Computed values

With r2SCAN meta-GGA, we obtain for tetragonal TiHfCN in P4/mmm, tetragonal (+0.8% [001] uniaxial strain) a density of states N(E) averaged over approximately E_F ± 0.2 eV of 0.299 states/eV per atom, an average v_F of 6.617 10⁵ m/s, an E_strain of 1.243 meV/atom and a tension-positive uniaxial stress of 4.284 GPa.
Calculations on tetragonal BaSrZrNbO6 in P4mm, tetragonal (biaxially strained by -1.2% in the (100) plane) with PET-OMAD-S (machine-learned potential) yield an E_strain of 4.899 meV/atom and an average in-plane stress (tensile positive) of -4.825 GPa.
Calculations on cubic Sn3As4 in P-43m, cubic with DFT (PBEsol) yield a VRH Poisson's ratio of 0.272, a speed of sound (longitudinal, polycrystalline) of 3.600 km s⁻¹, a transverse acoustic velocity v_T in polycrystalline form of 2.016 km s⁻¹ and a Debye temperature (elastic) of 221.4 K.
Calculations on monoclinic W2Mo2S7Se in Pm, monoclinic (-2.4% biaxial strain in (001), no Poisson relaxation) with GFN1-xTB (tight binding) (remark: doubtful: it relaxed to a cell whose proportions differ from the given one's by over 8%) yield a directional harmonic mean hole mass ⟨1/m_h*⟩⁻¹ of 0.920 mₑ, an E_strain of 13.84 meV/atom and an average in-plane stress (tensile positive) of -5.530 GPa.
Calculations on tetragonal Mg2GeZnO4 in P4mm, tetragonal with DFT (PBEsol) yield an E_f of -1.86 eV per atom.
Calculations on monoclinic Ga2Sb2SeTe5 in Cm, monoclinic (same cell size and shape as In2Sb2SeTe5) with PBE+D3(BJ) yield a nearest-neighbor distance averaged over all atoms of 2.754 angstrom and an average Ga-site bond length (6 nearest neighbors) of 3.015 angstrom.
With DFT (PBEsol), we obtain for orthorhombic disilicon dinitride oxide in Cmc2_1, orthorhombic (biaxially strained by +1% in the (001) plane) (remark: without LO-TO splitting) a highest phonon wavenumber at q = 0 (without LO–TO splitting) of 1042 cm-1.
Calculations on T2-V5B2Si (-2% [110] uniaxial strain) with r2SCAN meta-GGA yield a mean ε_trans of 0.456 %.